{"compound": "InGaZnO4 in the amorphous state", "system": "In atom (bonded to 4 O and 1 H; to 5 O without the defect; 1.97 Å from the defect) at an O vacancy holding two H (charge +2; as one H on metal and a hydroxyl; the missing O was bonded to 2 In and 1 Zn; nearest metals In at 2.0 Å, In at 2.3 Å, Zn at 2.7 Å, Ga at 3.4 Å and Ga at 3.6 Å)", "method": "LAK on r2SCAN geometries", "remark": "such values missed their lab check, which had only other elements; a learned potential made the glass; the structure isn't a minimum in HSE06", "C_Q (e²qQ/h) of ¹¹⁵In [MHz]": -220}
{"compound": "amorphous In-Ga-Zn oxide (In:Ga:Zn = 10:1:1)", "system": "In atom (bonded to 5 O; to 4 O without the defect; 2.52 Å from the defect) at interstitial H (charge +1; as a hydroxyl; nearest metals In at 2.5 Å, In at 2.7 Å, Zn at 2.7 Å, In at 2.9 Å and In at 3.1 Å)", "method": "DFT-r2SCAN", "remark": "such values missed their lab check, which had only other elements; a learned potential made the glass; the sign means little, as η is near 1", "C_Q (e²qQ/h) of ¹¹⁵In [MHz]": 292, "quadrupolar asymmetry parameter η_Q": 0.99}
{"compound": "amorphous indium-gallium oxide (3:1 In:Ga)", "system": "In atom (bonded to 6 O; 2.79 Å from the defect) at interstitial H (charge +1; as a hydroxyl; nearest metals In at 2.6 Å, In at 2.7 Å, In at 2.8 Å, Ga at 2.9 Å and In at 3.5 Å)", "method": "LAK on r2SCAN geometries", "remark": "such values missed their lab check, which had only other elements; a learned potential made the glass", "C_Q (e²qQ/h) of ¹¹⁵In [MHz]": -181}
{"compound": "amorphous In-Ga-Zn oxide (In:Ga:Zn = 4:2:3)", "system": "In atom (bonded to 6 O at 2.10 to 2.43 Å), defect-free, quenched sample 2", "method": "DFT-r2SCAN", "remark": "such values missed their lab check, which had only other elements; a learned potential made the glass; the sign means little, as η is near 1", "C_Q (e²qQ/h) of ¹¹⁵In [MHz]": 257, "quadrupolar asymmetry parameter η_Q": 0.90}
{"compound": "amorphous InGaZnO_x (In/Ga/Zn molar ratio 3/1/2)", "system": "In atom (bonded to 5 O at 2.04 to 2.17 Å), pristine, quenched model 2", "method": "HSE06 on r2SCAN geometries", "remark": "such values missed their lab check, which had only other elements; a learned potential made the glass", "C_Q (e²qQ/h) of ¹¹⁵In [MHz]": -193}
{"compound": "amorphous In-Ga-Zn oxide (In:Ga:Zn = 4:1:1)", "system": "In atom (bonded to 6 O; to 5 O without the defect; 3.80 Å from the defect) at interstitial H (charge +1; as a hydroxyl; nearest metals Zn at 2.4 Å, In at 2.5 Å, In at 2.6 Å, In at 2.7 Å and In at 2.7 Å)", "method": "HSE06 on r2SCAN geometries", "remark": "such values missed their lab check, which had only other elements; a learned potential made the glass", "C_Q (e²qQ/h) of ¹¹⁵In [MHz]": 292}
{"compound": "amorphous InGaZnO_x (In/Ga/Zn molar ratio 2/2/1)", "system": "In atom (bonded to 6 O at 2.16 to 2.34 Å), pristine, quenched model 5", "method": "LAK on r2SCAN geometries", "remark": "such values missed their lab check, which had only other elements; a learned potential made the glass", "C_Q (e²qQ/h) of ¹¹⁵In [MHz]": 134}
{"compound": "In2O3 in the amorphous state", "system": "In atom (bonded to 6 O; 2.66 Å from the defect) at interstitial H (charge -1; as a hydroxyl; nearest metals In at 2.6 Å, In at 2.7 Å, In at 2.7 Å, In at 2.8 Å and In at 2.9 Å)", "method": "DFT-r2SCAN", "remark": "such values missed their lab check, which had only other elements; a learned potential made the glass; it may ionize in a larger cell; metals trap two of the electrons, and in HSE06 such forms are almost never as stable as charge +1", "C_Q (e²qQ/h) of ¹¹⁵In [MHz]": 221, "quadrupolar asymmetry parameter η_Q": 0.66}
{"compound": "amorphous InGaZnO_x (In/Ga/Zn molar ratio 1/1/2)", "system": "In atom (bonded to 6 O; 3.87 Å from the defect) at interstitial H (charge -1; as H on metal; nearest metals Zn at 1.7 Å, In at 1.9 Å, Zn at 3.2 Å, Ga at 3.3 Å and Ga at 3.3 Å)", "method": "DFT-r2SCAN", "remark": "such values missed their lab check, which had only other elements; a learned potential made the glass; usually not the lowest form at this charge", "C_Q (e²qQ/h) of ¹¹⁵In [MHz]": 335, "quadrupolar asymmetry parameter η_Q": 0.58}
{"compound": "amorphous InGaZnO_x (In/Ga/Zn molar ratio 2/1/1)", "system": "In atom (bonded to 6 O at 2.07 to 2.42 Å), pristine, quenched model 6", "method": "DFT-r2SCAN", "remark": "such values missed their lab check, which had only other elements; a learned potential made the glass", "C_Q (e²qQ/h) of ¹¹⁵In [MHz]": 309, "quadrupolar asymmetry parameter η_Q": 0.35}
{"compound": "amorphous indium-zinc oxide (1:1 In:Zn)", "system": "In atom (bonded to 5 O at 2.09 to 2.28 Å), pristine, quenched model 2", "method": "DFT-r2SCAN", "remark": "such values missed their lab check, which had only other elements; a learned potential made the glass", "C_Q (e²qQ/h) of ¹¹⁵In [MHz]": 244, "quadrupolar asymmetry parameter η_Q": 0.38}
{"compound": "amorphous InGaZnO_x (In/Ga/Zn molar ratio 5/1/3)", "system": "In atom (bonded to 5 O; 2.52 Å from the defect) at interstitial H (charge -1; as a hydroxyl; nearest metals Zn at 2.4 Å, Zn at 2.5 Å, In at 2.5 Å, In at 2.9 Å and In at 3.3 Å)", "method": "HSE06 on r2SCAN geometries", "remark": "such values missed their lab check, which had only other elements; a learned potential made the glass; it may ionize in a larger cell; metals trap two of the electrons, and in HSE06 such forms are almost never as stable as charge +1; includes a lasting rearrangement of the glass", "C_Q (e²qQ/h) of ¹¹⁵In [MHz]": 276}
{"compound": "amorphous In-Ga-Zn oxide (In:Ga:Zn = 3:1:1)", "system": "In atom (bonded to 5 O at 2.06 to 2.35 Å), defect-free, quenched sample 2", "method": "HSE06 on r2SCAN geometries", "remark": "such values missed their lab check, which had only other elements; a learned potential made the glass", "C_Q (e²qQ/h) of ¹¹⁵In [MHz]": -280}
{"compound": "amorphous indium-gallium oxide (1:1 In:Ga)", "system": "In atom (bonded to 5 O; 2.94 Å from the defect) at interstitial H (charge +1; as a hydroxyl; nearest metals In at 2.7 Å, In at 2.7 Å, In at 2.9 Å, Ga at 2.9 Å and In at 3.0 Å)", "method": "LAK on r2SCAN geometries", "remark": "such values missed their lab check, which had only other elements; a learned potential made the glass; the sign means little, as η is near 1", "C_Q (e²qQ/h) of ¹¹⁵In [MHz]": 82}
{"compound": "amorphous InGaZnO_x (In/Ga/Zn molar ratio 5/1/6)", "system": "In atom (bonded to 5 O; 3.59 Å from the defect) at an O vacancy holding two H (charge +2; as one H on metal and a hydroxyl; the missing O was bonded to 1 In and 3 Zn; nearest metals Zn at 1.8 Å, In at 2.0 Å, Zn at 2.4 Å, Zn at 2.4 Å and In at 3.6 Å)", "method": "HSE06 on r2SCAN geometries", "remark": "such values missed their lab check, which had only other elements; a learned potential made the glass; includes a lasting rearrangement of the glass", "C_Q (e²qQ/h) of ¹¹⁵In [MHz]": -65}